DFT results

| Formula | Space group | System | Functional | Remark | Result |
|---|---|---|---|---|---|
| α-cristobalite SiO2(101) slab with single (Q3) silanols at a coverage of 4.9 nm⁻² | - | surface O atom (bonded to 2 Si; 1.3 Å below the surface's top heavy atom; one of 4 alike) | r2SCAN+rVV10 | - | length of the O–Si bond 1.62 Å |
| OH/H-terminated Si(100)-(2×1) (one of each per dimer, all OH on the same side of the dimer row) | - | surface O atom (bonded to Si; accepting an H bond from O; 0.1 Å above the adsorbate-free surface's top heavy atom) beside reacted 1,3-dimethylimidazol-2-ylidene (turned into C5H9N2 (with H from the slab, with no bond to the surface)), coverage 0.85 per nm² | r2SCAN+rVV10 | other products may be lower | length of the O–Si bond 1.59 Å; H···acceptor distance of the hydrogen bond accepted from O 1.87 Å |
| 4H-SiC(0001), with one OH on each top Si atom | - | surface O atom (bonded to Si, and to Si of the adsorbate; 0.1 Å above the adsorbate-free surface's top heavy atom) beside the adsorbed product of the step O-H* + SiMe3(NMe2) → O-SiMe3* + HNMe2, coverage 1.02 per nm² | r2SCAN+rVV10 | an idealized termination; the product may have lower forms | length of the O–Si bond 1.64 Å; substrate–adsorbate bond distance d(O–Si) 1.66 Å |
| β-Si3N4 | - | O_i–O_i complex, charge 0, C1 symmetry | HSE06 at r2SCAN's lattice | further local modes may be missing | 2nd smallest bond length r(O–Si) at the defect centre 1.601 Å; shortest O–Si bond length at the defect 1.576 Å; N–N bond length at the defect 1.231 Å |
| zinc-blende SiGe | F-43m | F_i–O_i complex, an ordered alloy, charge -1, Cs symmetry | r²SCAN | the defect has a further local mode, which wasn't calculated | d(O–Si) at the defect (64-atom host supercell, 1 k-point) 1.629 Å; d(F–Si) at the defect (64-atom host supercell, 1 k-point) 1.779 Å; net spin magnetic moment 0 Bohr magnetons |